Calculated properties

Compound	Case	Method	Remark	Adsorption energy before reaction (negative if bound) [eV]	Reaction energy (from the separated reactants to the separated products) [eV]	Reaction energy (from the separated reactants to the adsorbed products, before desorption) [eV]	Desorption energy of the gaseous product [eV]
dried amorphous SiO2, with strained, exposed Si and 1.4 free OH per nm²	reaction O-H* + AlMe3 → O-AlMe2* + CH4 (first ligand exchange), surface supercell of 1.45 nm²	RPBE//r2SCAN+rVV10	not checked against measurements; one patch of a glass that a learned potential made	-0.01	-1.35	-1.30	-0.05